Computed values

Task: estimate the DFT-PBEsol result for the band of the symmetric C-H stretch of CH3 bonded to Si (3 modes per cell) at the reacting site before the step O-SiMe3* + AlMe2(OiPr) → O-AlMe(OiPr)* + SiMe4 (earlier: SiMe3(NMe2) binds at O-H and loses NMe2 as HNMe2) on (101) surface of α-cristobalite SiO2 with 4.9 Q³ silanols/nm² (lateral cell size 1.6 nm²).
Answer: mean bond length ⟨r⟩ of the stretching bonds 1.104 Å